Computed values

Calculations on an In atom (bonded to 5 O; to 6 O without the defect; 2.50 Å from the defect) at an O vacancy (charge 0; the missing O was bonded to 2 In and 1 Zn; nearest metals In at 1.8 Å, Zn at 2.2 Å, In at 2.5 Å, Ga at 3.3 Å and In at 3.6 Å) in amorphous InGaZnO4 of low density (4.75 g/cm³) with r2SCAN (remark: not checked against measurements; a learned potential made the glass; includes a lasting rearrangement of the glass; with the core hole its sign may differ) yield an initial-state indium 1s core-electron binding energy minus its mean value in the film without defects of 0.54 eV and an initial-state ΔBE(In 1s) vs. the same atom without the defect of 0.74 eV.